Simulation summary

Cr2NiAu (P4/mmm) was studied in PBEsol+DMFT, where its highest long-lived on-site d-electron moment in the paramagnetic (PM) phase equals 2.678 Bohr magnetons and its max. d-shell μ$_{inst}$ equals 3.204 Bohr magnetons. Mn4Pd8MgGaBi2 (C2/m) was studied in PBEsol+DMFT, where its highest long-lived on-site d-electron moment in the paramagnetic (PM) phase equals 3.954 Bohr magnetons and its max. d-shell μ$_{inst}$ equals 4.032 Bohr magnetons. Within PBEsol+DMFT, MnPd$_{4}$ (P$\bar{1}$) (uniaxial strain ∥ [010]: +1%) is found to have a highest long-lived on-site d-electron moment in the paramagnetic (PM) phase of 4.144 Bohr magnetons and a max. d-shell μ$_{inst}$ of 4.216 Bohr magnetons. CoPtNi$_{3}$Al$_{3}$ (P4mm) was studied in PBEsol+DMFT, where its highest long-lived on-site d-electron moment in the paramagnetic (PM) phase equals 0.163 Bohr magnetons, its max. d-shell μ$_{inst}$ equals 1.326 Bohr magnetons and its mass enhancement factor equals 1.302. Within PBEsol+DMFT, Ta$_{4}$RhFe$_{3}$ (P4/mmm) (+2.25% [100]/[001] shear strain) is found to have a highest long-lived on-site d-electron moment in the paramagnetic (PM) phase of 1.035 Bohr magnetons, a max. d-shell μ$_{inst}$ of 1.927 Bohr magnetons and a mass enhancement factor of 2.288. Within PBEsol+DMFT, Co2Pt7 (P-31m) is found to have a highest long-lived on-site d-electron moment in the paramagnetic (PM) phase of 1.617 Bohr magnetons and a max. d-shell μ$_{inst}$ of 1.903 Bohr magnetons. Within PBEsol+DMFT, Zr$_{2}$MoGe$_{2}$ (P4/mbm) is found to have a highest long-lived on-site d-electron moment in the paramagnetic (PM) phase of 0.107 Bohr magnetons, a max. d-shell μ$_{inst}$ of 1.744 Bohr magnetons and a mass enhancement factor of 1.068. MnCo$_{4}$Ga$_{3}$ (Pmmm) (under biaxial strain of +2.4% in the (100) plane, other dimensions fixed) was studied in PBEsol+DMFT, where its highest long-lived on-site d-electron moment in the paramagnetic (PM) phase equals 3.484 Bohr magnetons and its max. d-shell μ$_{inst}$ equals 3.658 Bohr magnetons. Within PBEsol+DMFT, RuSi$_{2}$ (P4/mmm) is found to have a highest long-lived on-site d-electron moment in the paramagnetic (PM) phase of 0.058 Bohr magnetons, a max. d-shell μ$_{inst}$ of 1.395 Bohr magnetons and a mass enhancement factor of 1.080. CaNiOS (Cmc2$_{1}$) was studied in PBEsol+DMFT, where its highest long-lived on-site d-electron moment in the paramagnetic (PM) phase equals 0.714 Bohr magnetons, its max. d-shell μ$_{inst}$ equals 1.282 Bohr magnetons and its mass enhancement factor equals 2.296. Cu$_{6}$Fe$_{2}$SnS$_{8}$ (P$\bar{4}$m2) was studied in PBEsol+DMFT (remark: not the ground state), where its highest long-lived on-site d-electron moment in the paramagnetic (PM) phase equals 2.784 Bohr magnetons and its max. d-shell μ$_{inst}$ equals 2.971 Bohr magnetons. Within PBEsol+DMFT, W$_{3}$Mo$_{4}$ (Fmm2) (uniaxial strain ∥ [001]: +1.6%) is found to have a highest long-lived on-site d-electron moment in the paramagnetic (PM) phase of 0.103 Bohr magnetons, a max. d-shell μ$_{inst}$ of 1.753 Bohr magnetons and a mass enhancement factor of 1.065. cubic Cs2ScRuO6 (Fm-3m, #225) was studied in PBEsol+DMFT, where its highest long-lived on-site d-electron moment in the paramagnetic (PM) phase equals 0.379 Bohr magnetons, its max. d-shell μ$_{inst}$ equals 1.734 Bohr magnetons and its mass enhancement factor equals 1.203. Within PBEsol+DMFT, VPtSSe$_{3}$ (P3m1) (lattice parameters set to TaPtSSe$_{3}$ values) is found to have a highest long-lived on-site d-electron moment in the paramagnetic (PM) phase of 1.159 Bohr magnetons, a max. d-shell μ$_{inst}$ of 2.046 Bohr magnetons and a mass enhancement factor of 1.962. ZrCo$_{2}$Sb$_{2}$ (P$\bar{3}$m1) was studied in PBEsol+DMFT, where its highest long-lived on-site d-electron moment in the paramagnetic (PM) phase equals 0.200 Bohr magnetons, its max. d-shell μ$_{inst}$ equals 1.393 Bohr magnetons and its mass enhancement factor equals 1.349. Within PBEsol+DMFT, Sc$_{3}$CoGa$_{3}$Ge$_{2}$ (P$\bar{6}$2m) (uniaxial strain ∥ [1$\bar{1}$00]: -1.5%) is found to have a highest long-lived on-site d-electron moment in the paramagnetic (PM) phase of 0.092 Bohr magnetons, a max. d-shell μ$_{inst}$ of 1.387 Bohr magnetons and a mass enhancement factor of 1.067. LaCr$_{2}$Si$_{2}$ (I4/mmm) (uniaxial strain ∥ [110]: -0.8%) was studied in PBEsol+DMFT, where its highest long-lived on-site d-electron moment in the paramagnetic (PM) phase equals 2.281 Bohr magnetons and its max. d-shell μ$_{inst}$ equals 2.934 Bohr magnetons. ZrCo$_{5}$Al$_{2}$ (R$\bar{3}$m) (lattice parameters set to VCo$_{5}$Al$_{2}$ values) was studied in PBEsol+DMFT, where its highest long-lived on-site d-electron moment in the paramagnetic (PM) phase equals 1.532 Bohr magnetons, its max. d-shell μ$_{inst}$ equals 1.832 Bohr magnetons and its mass enhancement factor equals 3.748. Within PBEsol+DMFT, CrFe4Rh (F-43m) (+2.25% biaxial strain in the (001) plane) is found to have a highest long-lived on-site d-electron moment in the paramagnetic (PM) phase of 1.938 Bohr magnetons, a max. d-shell μ$_{inst}$ of 2.885 Bohr magnetons and a mass enhancement factor of 3.165. Within PBEsol+DMFT, MgMnRu$_{4}$Ga$_{2}$ (P4/mmm) (pressurized to 2.5 GPa) is found to have a highest long-lived on-site d-electron moment in the paramagnetic (PM) phase of 2.746 Bohr magnetons and a max. d-shell μ$_{inst}$ of 3.090 Bohr magnetons. Within PBEsol+DMFT, CrGa (Pm$\bar{3}$m) is found to have a highest long-lived on-site d-electron moment in the paramagnetic (PM) phase of 2.876 Bohr magnetons and a max. d-shell μ$_{inst}$ of 3.292 Bohr magnetons. Within PBEsol+DMFT, Nb$_{2}$TaSiGe$_{5}$ (C2) (biaxially strained by -2.4% in the (001) plane) is found to have a highest long-lived on-site d-electron moment in the paramagnetic (PM) phase of 0.103 Bohr magnetons, a max. d-shell μ$_{inst}$ of 1.720 Bohr magnetons and a mass enhancement factor of 1.048. Within PBEsol+DMFT, anti-CdI2-type dititanium oxide (P$\bar{3}$m1) (uniaxial strain ∥ [1$\bar{1}$00]: -1%) is found to have a highest long-lived on-site d-electron moment in the paramagnetic (PM) phase of 0.029 Bohr magnetons, a max. d-shell μ$_{inst}$ of 1.575 Bohr magnetons and a mass enhancement factor of 1.221. Within PBEsol+DMFT, Mn$_{2}$Cl$_{2}$BrI (R3m) (+1% strain along the [0001] axis, no transverse cell relaxation) is found to have a highest long-lived on-site d-electron moment in the paramagnetic (PM) phase of 4.881 Bohr magnetons and a max. d-shell μ$_{inst}$ of 4.892 Bohr magnetons. Cr$_{2}$Se$_{2}$ClI (Pmm2) (biaxially strained by +1% in the (001) plane) was studied in PBEsol+DMFT, where its highest long-lived on-site d-electron moment in the paramagnetic (PM) phase equals 3.278 Bohr magnetons and its max. d-shell μ$_{inst}$ equals 3.478 Bohr magnetons. Mg$_{6}$MnO$_{8}$ (Fm$\bar{3}$m) (uniaxial strain ∥ [001]: +1%) was studied in PBEsol+DMFT, where its highest long-lived on-site d-electron moment in the paramagnetic (PM) phase equals 2.992 Bohr magnetons and its max. d-shell μ$_{inst}$ equals 3.195 Bohr magnetons. Within PBEsol+DMFT, Ti$_{2}$SnSe$_{6}$ (P$\bar{3}$1m) (pressurized to 2 GPa) is found to have a highest long-lived on-site d-electron moment in the paramagnetic (PM) phase of 0.000 Bohr magnetons, a max. d-shell μ$_{inst}$ of 1.454 Bohr magnetons and a mass enhancement factor of 1.066. Within PBEsol+DMFT, HfMo$_{2}$N$_{2}$ (Immm) is found to have a highest long-lived on-site d-electron moment in the paramagnetic (PM) phase of 0.096 Bohr magnetons, a max. d-shell μ$_{inst}$ of 1.724 Bohr magnetons and a mass enhancement factor of 1.157. HNiSe$_{2}$ (Pmn2$_{1}$) (lattice parameters set to HNiS$_{2}$ values) was studied in PBEsol+DMFT, where its highest long-lived on-site d-electron moment in the paramagnetic (PM) phase equals 0.066 Bohr magnetons, its max. d-shell μ$_{inst}$ equals 0.997 Bohr magnetons and its mass enhancement factor equals 1.127. HfTiVTe6 (P3m1) (+0.8% biaxial strain in the (0001) plane) was studied in PBEsol+DMFT, where its highest long-lived on-site d-electron moment in the paramagnetic (PM) phase equals 1.602 Bohr magnetons, its max. d-shell μ$_{inst}$ equals 2.333 Bohr magnetons and its mass enhancement factor equals 2.400. Within PBEsol+DMFT, CaVS3 (Pnma) is found to have a highest long-lived on-site d-electron moment in the paramagnetic (PM) phase of 0.873 Bohr magnetons, a max. d-shell μ$_{inst}$ of 1.900 Bohr magnetons and a mass enhancement factor of 1.811. Within PBEsol+DMFT, TaTi2SiC4 (P3m1) is found to have a highest long-lived on-site d-electron moment in the paramagnetic (PM) phase of 0.066 Bohr magnetons, a max. d-shell μ$_{inst}$ of 1.474 Bohr magnetons and a mass enhancement factor of 1.037.